{"compound": "gas-phase ion-pair dissociation e⁻ + SiHFBr → SiHBr⁺ + F⁻ + e⁻", "method": "B2GP-PLYP-D3(BJ)//ωB97X-D3(BJ)", "remark": "not checked against measurements", "0 K thermochemical threshold energy [eV]": 10.64}
{"compound": "the gas-phase ion-pair formation e⁻ + InMe3(NH3) → InMe2(NH3)⁺ + CH3⁻ + e⁻", "method": "CCSD(T)//ωB97X-D3(BJ)", "remark": "not checked against measurements", "0 K thermochemical threshold energy [eV]": 7.86}
{"compound": "PtCl3 + Cl⁺ + 2e⁻ channel in the electron ionization of gas-phase PtCl4", "method": "ωB97M-V//ωB97X-D3(BJ)", "remark": "not checked against measurements", "0 K thermochemical threshold energy [eV]": 14.60}
{"compound": "WF⁻ + S dissociation channel of electron attachment to an isolated WSF molecule", "method": "B2GP-PLYP-D3(BJ)//ωB97X-D3(BJ)", "remark": "not checked against measurements", "0 K thermochemical threshold energy [eV]": 4.59}
{"compound": "the gas-phase ion-pair formation e⁻ + IrCp(NCMe) → Ir(NCMe)⁺ + Cp⁻ + e⁻", "system": "NCMe: acetonitrile", "method": "ωB97M-V//ωB97X-D3(BJ)", "remark": "not checked against measurements; far from the other functionals", "0 K thermochemical threshold energy [eV]": 8.36}
{"compound": "gas-phase dissociative electron attachment e⁻ + PH(tBu) → PH + tBu⁻", "method": "ωB97M-V//ωB97X-D3(BJ)", "remark": "not checked against measurements", "0 K thermochemical threshold energy [eV]": 2.75}
{"compound": "AsO + I⁺ + 2e⁻ channel in the electron ionization of gas-phase AsOI", "method": "PBE0-D3(BJ)//ωB97X-D3(BJ)", "remark": "not checked against measurements", "0 K thermochemical threshold energy [eV]": 12.65}
{"compound": "gas-phase ion-pair formation e⁻ + BMe2(iPr) → BMe(iPr)⁺ + CH3⁻ + e⁻", "method": "B2GP-PLYP-D3(BJ)//ωB97X-D3(BJ)", "remark": "not checked against measurements", "0 K thermochemical threshold energy [eV]": 10.18}